Calculations on the reaction Ni(CH2CHCH2)Cp(g) + 2 SiH3N(CH3)2(g) → NiSi2(s) + CpH(g) + CH3CHCH2(g) + 2 HN(CH3)2(g) + H2(g) with ωB97M(2) with measured sublimation enthalpies and rev-vdW-DF2's formation energy of the solid (remark: the same calculation in ωB97M-V missed its lab check) yield a ΔH_298K for the reaction of -0.31 eV.
Calculations on the reaction Rh(C2H4)2(acac)(g) + 23/2 O3(g) → Rh(s) + 2 C2H4(g) + 5 CO2(g) + 23/2 O2(g) + 7/2 H2O(g) (acac: acetylacetonate) with CCSD(T) with measured sublimation enthalpies yield a ΔH_298K for the reaction of -42.69 eV.
Calculations on the reaction Ta(N(CH3)2)5(g) + 3 Al(CH3)3(g) + 2 H2(g) → Al3Ta(s) + 5 CH3NCH2(g) + 9 CH4(g) with ωB97M-V with measured sublimation enthalpies and rev-vdW-DF2's formation energy of the solid (remark: this method missed its lab check) yield a ΔH_298K for the reaction of -0.10 eV.
Calculations on the reaction Ni(CH2CHCH2)Cp(g) + SiH4(g) → NiSi(s) + 8/5 CpH(g) + 11/5 H2(g) with ωB97M-V with measured sublimation enthalpies and rev-vdW-DF2's formation energy of the solid (remark: this method missed its lab check) yield a ΔH_298K for the reaction of -2.07 eV.
Calculations on the reaction Al(CH3CH(CH2)CH3)3(g) + Rh(CH2CHCH2)(CO)2(g) → RhAl(s) + 3 CH3C(CH2)CH3(g) + 1/2 CH3CHCH2(g) + 1/2 CH2CCH2(g) + 2 CO(g) + 3/2 H2(g) with ωB97M-V with measured sublimation enthalpies and rev-vdW-DF2's formation energy of the solid (remark: this method missed its lab check) yield a ΔH_298K for the reaction of 0.37 eV.
With ωB97M-V with measured sublimation enthalpies and rev-vdW-DF2's formation energy of the solid, we obtain for the reaction RuH2(PF3)4(g) + 1/2 [Al(N(CH3)2)3]2(g) → RuAl(s) + 3/2 HN(CH3)2(g) + 4 PF3(g) + 3/2 CH3NCH2(g) + H2(g) (remark: this method missed its lab check) a ΔH_298K for the reaction of 4.35 eV.
Calculations on the reaction Co(CO)3(NO)(g) + 5/2 H2(g) → Co(s) + 3 CO(g) + NH3(g) + H2O(g) with ωB97M-V with measured sublimation enthalpies (remark: this method missed its lab check) yield a ΔH_298K for the reaction of -3.54 eV.
With ωB97M-V with measured sublimation enthalpies and rev-vdW-DF2's formation energy of the solid, we obtain for the reaction of IrH(PF3)4(g) with AlH(CH3)2(g) to give IrAl(s), 4 PF3(g) and 2 CH4(g) (remark: this method missed its lab check) a ΔH_298K for the reaction of -0.98 eV.